Computed values

| Formula | Case | Theory | Transition-state cell volume normalised by the number of cation sites [Å3] | Calculated electronic band gap (at the transition state) [eV] |
|---|---|---|---|---|
| La/V co-substituted Pca2₁ ZrO2 (La on 3.12% of cation sites, V on 3.12% of cation sites) | stress-free, single Zr30LaVO64 special quasirandom structure, collective polarization reversal through the nonpolar tetragonal intermediate | r2SCAN+rVV10 | 34.39 | 2.49 |